| Crystal | Theory | Remark | TS Hf···C distance (bond cleavage) [Å] | net charge on the adsorbate at the saddle point (Bader partitioning) [e] | Zero-point energy contribution to the forward activation barrier [eV] |
|---|---|---|---|---|---|
| reaction HfH(cyclo[CCHCHCHCH])(Cp)* → HfH(Cp)* + cyclo[CCHCHCHCH]* on Hf/N-terminated HfN(100) | rev-vdW-DF2 | the saddle has no imaginary mode on a rigid slab | 4.11 | -1.43 | -0.14 |